Task: estimate the HSE06 result for Cr on Si's site in 3C-SiC in F-43m (3C polytype, charge +1, spin 1/2, about D2d symmetry, nucleus: C with 1 Cr at 1.90 Å and 3 Si at 1.90 to 1.92 Å, 1.9 Å from the atom with the most spin, mean of 4 alike).
Answer: ¹³C Fermi contact term a -30.0 MHz, dipolar ¹³C hyperfine coupling constant T (A∥ = a_iso + 2T) 2.81 MHz, spin-up minus spin-down electron count in the atom's Voronoi cell -0.060 electrons, l = 0 projected spin population in the atom's PAW sphere -0.006 electrons and Np↑ − Np↓ in the atom's PAW sphere -0.044 electrons

Task: estimate the PBEsol on HSE06 geometries result for Si on C's site next to a vacancy of C in C in Fd-3m (charge +1, spin 1/2, about C2h symmetry, nucleus: C with 3 C at 1.52 to 1.54 Å and 1 Si at 1.98 Å, with the most spin, mean of 2 alike).
Answer: ¹³C Fermi contact term a 51.0 MHz, dipolar ¹³C hyperfine coupling constant T (A∥ = a_iso + 2T) 18.2 MHz and spin-up minus spin-down electron count in the atom's Voronoi cell 0.158 electrons

Task: estimate the r2SCAN on HSE06 geometries result for a fluorine substitutional on oxygen adjacent to a carbon substitutional on oxygen in monoclinic ZrO2 (charge 0, spin 1/2, on the O site with 4 Zr at a mean 2.21 Å and the O site with 3 Zr at a mean 2.09 Å, about C1 symmetry, nucleus: C with 4 Zr at 2.20 to 2.27 Å, part of the defect and with the most spin) (remark: this charge is never the stable one; in a test radical the isotropic part was over 25% off the all-electron value).
Answer: ¹³C Fermi contact term a 70.4 MHz and dipolar ¹³C hyperfine coupling constant T (A∥ = a_iso + 2T) 58.7 MHz